Calculated properties

Calculations on the elementary step CH3CN* + O* → CH2CN* + OH* on Co(0001) with RPBE//rev-vdW-DF2 (remark: not checked against measurements) yield a reaction energy relative to isolated adsorbed species, without coadsorbate interactions of 0.81 eV. Calculations on the reaction of adsorbed Al(CH3)3F with adsorbed MoOF3 to form adsorbed Al(CH3)2F and MoO(CH3)F3 on Mo(110) with optB88-vdW//rev-vdW-DF2 (remark: this method puts whole depositions too far uphill; a pose with a barely broken bond is lower) yield a reaction energy relative to isolated adsorbed species, without coadsorbate interactions of -0.36 eV. Calculations on the reaction CH2* → CH* + H* on Hf/N-terminated HfN(100) with rev-vdW-DF2 (remark: not checked against measurements; the program warned about an electronic state) yield a reaction energy relative to isolated adsorbed species, without coadsorbate interactions of 0.66 eV. With r2SCAN+rVV10//rev-vdW-DF2, we obtain for the elementary step BHBr* + * → BH* + Br* on W(110) (remark: not checked against measurements) a reaction energy relative to isolated adsorbed species, without coadsorbate interactions of -1.02 eV. With RPBE//rev-vdW-DF2, we obtain for the reaction MoOCl3* → MoCl3* + O* on Si-terminated hexagonal MoSi2(10-11) (remark: this method puts whole depositions too far uphill; the surface itself rearranges) a reaction energy relative to isolated adsorbed species, without coadsorbate interactions of -0.21 eV. Calculations on dissociation of cyclo[CH2CHCHCHCH2CHCHCH]* into cyclo[CH2CHCHCHCHCHCHCH]* and H* on the Al-terminated (001) slab of θ-CuAl2 with optB88-vdW//rev-vdW-DF2 (remark: not checked against measurements) yield a reaction energy relative to isolated adsorbed species, without coadsorbate interactions of 0.35 eV. With RPBE//rev-vdW-DF2, we obtain for the reaction Ni(tmeda)Cl2* → NiCl2* + tmeda* on Al/Ni-terminated NiAl(110) (tmeda: tetramethylethylenediamine) (remark: this method puts whole depositions too far uphill; may be bound too weakly, as this method favours another spin) a reaction energy relative to isolated adsorbed species, without coadsorbate interactions of -0.49 eV. Calculations on the reaction O-H* + AlMe2(OiPr) → O-AlMe2* + iPrOH (AlMe2(OiPr) = isopropoxodimethylaluminium) on Cu2O(100) with 5.6×10¹⁴ cm⁻² bridging OH (copper native oxide model) (A = 1.43 nm² per cell) with r2SCAN+rVV10 (remark: not checked against measurements) yield a ΔE_rxn (separated reactants → adsorbed products) of -2.08 eV, a ΔE, separated reactants → separated products of -0.83 eV and a desorption energy E_des of the gas-phase product of 1.24 eV. Calculations on the etch step CHF3(g) → CF2 (near the surface, with no covalent bond to it) + F (on 1 Sn) + H (on 1 O) (CHF3 breaking its C-F bond) on clean rutile-type SnO2(110) (simulation cell of 1.29 nm²) with RPBE//r2SCAN+rVV10 (remark: not checked against measurements; sensitive to the slab's thickness; the product is barely a minimum) yield an energy of the product state with respect to the non-interacting reactants of 0.69 eV. With ωB97M-V//r2SCAN+rVV10, we obtain for the reaction O-H* + SiH2(NEt2)2 → O-SiH2(NEt2)* + HNEt2 (first ligand exchange) on hydroxylated monoclinic HfO2(-111) with 2.3×10¹⁴ cm⁻² terminal and 2.3×10¹⁴ cm⁻² bridging OH groups (A = 1.31 nm² per surface cell) (remark: not checked against measurements; the by-product is still bonded; the reference surface relaxed to a lower form) an energy change from separated reactants to products still adsorbed on the surface of -1.28 eV and a desorption energy E_des (gaseous product) of 1.05 eV. Calculations on the reaction SiH2I* → SiHI* + H* on Ru/Si-terminated CsCl-type RuSi(110) with rev-vdW-DF2 (remark: not checked against measurements) yield a reaction energy relative to isolated adsorbed species, without coadsorbate interactions of 0.25 eV. Calculations on the reaction O-H* + Hf(NEtMe)4 → O-Hf(NEtMe)3* + HNEtMe (Hf(NEtMe)4 = tetrakis(ethylmethylamido)hafnium) at a full inhibitor layer of (dimethylamino)trimethylsilane (bound by SiMe3(NMe2) + H* → SiC3H9* + C2H7N; 2.8 per nm²) on amorphous SiO2 with 4.1 OH per nm² (1.45 nm² cell) with HSE06-D3(BJ)//r2SCAN+rVV10 (remark: not checked against measurements; one patch of a glass that a learned potential made; the separated products may be too high; the slab has a lower form) yield a ΔE, separated reactants → separated products of 0.25 eV. Calculations on the elementary step NH3* → NH2* + H* on O-covered Ru(0001) with 11.8 preadsorbed O atoms per nm² (in-plane cell area 1.02 nm²) with optB88-vdW//rev-vdW-DF2 (remark: not checked against measurements) yield a reaction energy relative to isolated adsorbed species, without coadsorbate interactions of 1.43 eV. Calculations on the reaction Si-N + HBr → Si-Br + H-N of one molecule with one Si-N bond in amorphous SiCN:H with a hydrogen content of 39 at.% (simulation cell Si36N22C28H54) (single representative site, bond length 1.76 Å, nearest neighbors 1 H, 1 N and 2 C for the attacked Si and 3 Si for the leaving N, Si–N–Si angles of 106° and 117° with the breaking bond) with PBE0-D3(BJ) on r2SCAN+rVV10 geometries (remark: the same calculation in r2SCAN+rVV10 missed its lab check on reaction energies; the glass is a bond-switching model) yield a reaction energy relative to the gas-phase molecule and the pristine glass (negative = exothermic) of -1.06 eV. Calculations on the reaction Al(CH3)2BrCl* → Al(CH3)BrCl* + CH3* on Al-terminated γ-TiAl(110) with optB88-vdW//rev-vdW-DF2 (remark: this method puts whole depositions too far uphill) yield a reaction energy relative to isolated adsorbed species, without coadsorbate interactions of -0.12 eV. With rev-vdW-DF2, we obtain for dissociation of adsorbed HCl into Cl* and H* on Rh(111) at a Cl precoverage of 7.0 nm⁻² (in-plane cell area 1.01 nm²) (remark: not checked against measurements) a reaction energy relative to isolated adsorbed species, without coadsorbate interactions of -0.31 eV. Calculations on the reaction AsH2C(CH3)3(g) → AsHC(CH3)3* + H* (dissociative adsorption) at two top atoms that surface each other across a trough (bare Si and bare Si) on H-covered Si(110) surface, apart from the reacting sites (A = 1.25 nm² per surface cell) with rev-vdW-DF2//r2SCAN+rVV10 (remark: not checked against measurements) yield an overall reaction energy, from the separated reactants to the product of -2.63 eV. Calculations on the reaction CH3NC* + O* → CH2NC* + OH* on Cu(111) with r2SCAN+rVV10//rev-vdW-DF2 (remark: not checked against measurements) yield a reaction energy relative to isolated adsorbed species, without coadsorbate interactions of 0.25 eV. Calculations on the reaction Be (adatom) + Ga (top layer) → Be (top layer) + Ga (adatom) (an adatom's exchange into the top layer) on clean GaN(11-20) (1.14 nm² cell) with HSE06-D3(BJ)//r2SCAN+rVV10 (remark: not checked against measurements) yield an energy of the products relative to the reactants of -1.87 eV. Calculations on the reaction cyclo[CH(SiH2)CHCHCHCH]* → cyclo[CH(SiH)CHCHCHCH]* + H* on Ni/Si-terminated NiSi(111) with rev-vdW-DF2 (remark: not checked against measurements) yield a reaction energy relative to isolated adsorbed species, without coadsorbate interactions of -0.31 eV. Calculations on the reaction CH* → C* + H* on Al-terminated RuAl(100) with optB88-vdW//rev-vdW-DF2 (remark: not checked against measurements) yield a reaction energy relative to isolated adsorbed species, without coadsorbate interactions of 0.42 eV. With rev-vdW-DF2//r2SCAN+rVV10, we obtain for the reaction F* + aniline → NHPh* + HF on fluorine-functionalized amorphous Al2O3 at a coverage of 7.2 F/nm² (A = 1.11 nm² per cell) (remark: not checked against measurements; one patch of a glass that a learned potential made; the slab has a lower form) a ΔE_rxn (separated reactants → adsorbed products) of 0.34 eV, a ΔE, separated reactants → separated products of 0.70 eV and a desorption energy E_des of the gas-phase product of 0.36 eV. With optB88-vdW//rev-vdW-DF2, we obtain for the reaction Ta((CH3)3CN)(N(CH3)2)2(NH3)* → Ta((CH3)3CN)(N(CH3)2)2(NH2)* + H* on N-terminated ε-TaN(10-11) (remark: this method puts whole depositions too far uphill) a reaction energy relative to isolated adsorbed species, without coadsorbate interactions of -0.98 eV. Calculations on the reaction Hacac → C5H7O2* + H* (by C-H scission; Hacac = acetylacetone (enol)) on amorphous RuO2 film on Ru(0001) bearing 3.8 OH/nm² (model of the native oxide on Ru) (A = 1.57 nm² per cell) with r2SCAN+rVV10 (remark: not checked against measurements; one patch of a glass that a learned potential made) yield a ΔE_rxn (separated reactants → adsorbed products) of -1.31 eV.